Rb$_3$ScBr$_6$ (P2$_1$/c, no. 14) by r²SCAN+rVV10 → bulk modulus 17 GPa
MgGeSeCl$_2$ (P3m1, no. 156) by r2SCAN → bulk modulus 15 GPa
Al$_2$SnS$_4$ (I4, no. 79) by r²SCAN+rVV10 → bulk modulus 32 GPa
copper(I) arsenide (P6$_3$cm, no. 185) by r2SCAN → bulk modulus 119 GPa
W$_3$SeS$_5$ (Cc, no. 9) by r²SCAN+rVV10 → bulk modulus 58 GPa
HfTaAuN (P-3m1, no. 164) by r2SCAN → bulk modulus 202 GPa
Mg2Pt4As (P4/mmm) by r2SCAN → bulk modulus 160 GPa
Ni$_2$Fe$_3$RhO$_8$ (C2/m, no. 12) by r²SCAN+U → bulk modulus 203 GPa
Li3FeAl2O6 (P43212) by r²SCAN+U → bulk modulus 95 GPa
NbW$_2$O$_8$ (P2$_1$2$_1$2$_1$, no. 19) by r²SCAN+U → bulk modulus 164 GPa
AlCrF$_6$ (R-3, no. 148) by r2SCAN → bulk modulus 43 GPa
Ra$_3$GaN$_3$ (Pnma, no. 62) by r2SCAN → bulk modulus 31 GPa
Rh$_8$CdZn$_7$Sb$_8$ (Immm, no. 71) by r²SCAN+rVV10 → bulk modulus 99 GPa
HfTa$_2$C$_2$ (R-3m, no. 166) by PBEsol → bulk modulus 262 GPa
Ca$_3$PbCdS$_5$ (Cm, no. 8) by r2SCAN → bulk modulus 63 GPa
CaY$_{14}$HfON$_{15}$ (P4/mmm, no. 123) by r²SCAN+D4 → bulk modulus 172 GPa
BaFeO$_2$ (P4/mmm, no. 123) by r2SCAN → bulk modulus 109 GPa
LiAl$_3$As$_2$S$_2$ (Pmc2$_1$, no. 26) by r²SCAN+rVV10 → bulk modulus 59 GPa
Ba$_2$Nd$_2$Cd$_2$H (I4/mmm, no. 139) by r²SCAN+rVV10 → bulk modulus 30 GPa
iridium dioxide (P-3m1, no. 164) by r2SCAN → bulk modulus 73 GPa
ReTeSe (F-43m, no. 216) by r²SCAN+rVV10 → bulk modulus 86 GPa
Ti$_2$Os$_3$Si (Cmmm, no. 65) by r2SCAN → bulk modulus 283 GPa
CsLi$_3$Ba$_4$Sb$_3$ (P-6m2, no. 187) by r²SCAN+rVV10 → bulk modulus 14 GPa
Ca$_{11}$As$_4$Se$_5$ (P-1, no. 2) by r2SCAN → bulk modulus 37 GPa